DFT results

| Compound | Symmetry | System | Theory | Density of electronic states g(E) within roughly 0.4 eV on either side of the Fermi level [states/eV per atom] | Spin polarization P close to the Fermi level [%] | Largest single-site spin moment (m_max) [μ_B] |
|---|---|---|---|---|---|---|
| CrIr₃ | P6₃/mmc, #194 | V_Cr⁰, simulation box of 24 atoms | r²SCAN+rVV10 | 0.833 | 23.35 | 2.093 |